Calculated properties

When a neutral vacant selenium site (site 2 of 3) in triclinic Sb6S2Se3Te4 [P1] (pure-element reservoirs, 30-atom supercell) is calculated with DFT-LDA (remark: doubtful: it includes the strain energy of another functional's geometry), the formation energy is 1.58 eV.

When a neutral vacant niobium site (site 5 of 5) in monoclinic Nb7TaAsP7 [P2] (pure-element reservoirs, 32-atom supercell) is calculated with DFT (PBEsol), the formation energy is 4.89 eV.

We ran SOGGA11 on a neutral selenium antisite on the sulfur site (site 1 of 2) in monoclinic AgY4SeS2 [P2/m] (pure-element reservoirs, 32-atom supercell) (remark: doubtful: it includes the strain energy of another functional's geometry) and found that its formation energy is 0.24 eV.

When a neutral vacant platinum site (7-fold site) in monoclinic Al2Pt7Ca3 [C2/m] (pure-element reservoirs, 36-atom supercell) is calculated with DFT (PBEsol), the formation energy is 2.36 eV.

When a neutral vacant gallium site (site 2 of 6) in trigonal Ga6As5Sb [P3m1] (pure-element reservoirs, 36-atom supercell) is calculated with DFT (PBEsol) (remark: doubtful), the formation energy is 2.88 eV.

We ran PET-OMAD-S (machine-learned potential) on a neutral vacant aluminum site in tetragonal AlCu2AuS4 [I-42m] (pure-element reservoirs, 32-atom supercell) and found that its formation energy is 4.16 eV.

We ran vdW-DF2 on a neutral antimony antisite on the palladium site (site 1 of 3) in tetragonal Pd4MgBa2Sb3 [P-4m2] (pure-element reservoirs, 40-atom supercell) (remark: doubtful: it includes the strain energy of another functional's geometry) and found that its formation energy is 2.35 eV.

We ran MS-PBEl on neutral carbon at an interstitial site in hexagonal Sc2TeSe [P-6m2] (pure-element reservoirs, 48-atom supercell) (remark: doubtful: it includes the strain energy of another functional's geometry) and found that its formation energy is 1.94 eV.

We ran hybrid DFT (HSE06) on a neutral Ca vacancy in Ca2OsInO6 [P21/c] (40-atom cell, from the pure elements) (remark: not the ground state; doubtful: it includes the strain energy of another functional's geometry) and found that its formation energy is 7.78 eV.

We ran PET-OMat-S (machine-learned potential) on neutral hydrogen at an interstitial site in trigonal Al3AuNiPdHf3 [P3] (pure-element reservoirs, 27-atom supercell) and found that its formation energy is 0.07 eV.

We ran PET-OMat-S (machine-learned potential) on a neutral vacant silicon site (5-fold site) in triclinic Au8Ca3Si3 [P-1] (pure-element reservoirs, 28-atom supercell) and found that its formation energy is 0.73 eV.

When a neutral copper antisite on the indium site in trigonal In3Cu2Y3 [P31m] (pure-element reservoirs, 24-atom supercell) is calculated with optB88-vdW (remark: doubtful: it includes the strain energy of another functional's geometry), the formation energy is 0.71 eV.

We ran PET-OMAD-S (machine-learned potential) on a neutral vacant strontium site in tetragonal Pd3SrSi [P4/nmm] (pure-element reservoirs, 40-atom supercell) and found that its formation energy is 4.15 eV.

We ran hybrid DFT (HSE06) on a neutral vacant platinum site (site 4 of 5) in tetragonal Pt14RhW [P4/mmm] (pure-element reservoirs, 32-atom supercell) (remark: doubtful: it includes the strain energy of another functional's geometry) and found that its formation energy is 1.08 eV.

When a neutral S interstitial in Tl2Au4S3 [Pmmn] (36-atom cell, from the pure elements) is calculated with DFT (r2SCAN), the formation energy is 0.86 eV.

We ran DFT (r2SCAN) on a neutral La interstitial in La2Pd6Sn [P-3] (27-atom cell, from the pure elements) and found that its formation energy is 2.42 eV.

When a neutral copper antisite on the silicon site in monoclinic Cu2SiTe3 [Cm] (pure-element reservoirs, 30-atom supercell) is calculated with hybrid DFT (HSE06) (remark: doubtful: it includes the strain energy of another functional's geometry), the formation energy is 0.62 eV.

When a neutral silver antisite on the scandium site in tetragonal Ag2ScSb [P4/mmm] (pure-element reservoirs, 32-atom supercell) is calculated with r2SCAN-L (remark: doubtful: it includes the strain energy of another functional's geometry), the formation energy is 2.45 eV.

We ran DFT (PBEsol) on a neutral vacant scandium site (site 1 of 2) in monoclinic Sc6Sb5Se [C2/m] (pure-element reservoirs, 36-atom supercell) (remark: doubtful) and found that its formation energy is 3.07 eV.

We ran DFT-LDA on a neutral Ti vacancy in TiNi2Al [P63/mmc] (32-atom cell, from the pure elements) (remark: doubtful: it includes the strain energy of another functional's geometry) and found that its formation energy is 4.29 eV.

When a neutral Bi-on-Se antisite in Bi3Se3O [P63/m] (28-atom cell, from the pure elements) is calculated with DFT-LDA (remark: doubtful: it includes the strain energy of another functional's geometry), the formation energy is 0.88 eV.

When a neutral vacant platinum site (next to 2 Ni and 10 Pt) in monoclinic Ni5Pt7 [P2/m] (24-atom cell, Pt-rich growth conditions) is calculated with DFT (PBEsol) (remark: doubtful: it relaxed to a cell whose proportions differ from the given one's by over 8%), the formation energy is 1.21 eV.

When neutral hydrogen at an interstitial site in trigonal WSi2C3 [P3m1] (pure-element reservoirs, 24-atom supercell) is calculated with SevenNet-l3i5 (machine-learned potential), the formation energy is 0.58 eV.

When a neutral H interstitial in FeIr2 [P21/m] (24-atom cell, Ir-rich) is calculated with hybrid DFT (HSE06) (remark: doubtful: it includes the strain energy of another functional's geometry), the formation energy is 0.75 eV.